Calculated properties

When a (2 0 3)-oriented surface of Ni-Pd compound NiPd3 in P4/nmm, tetragonal is calculated with r2SCAN, the surface energy γ is 1.79 J m-2.
We ran r2SCAN+rVV10 on paraelectric SbSI in Pnma and found that its G is 12 GPa and its modulus of elasticity is 31 GPa.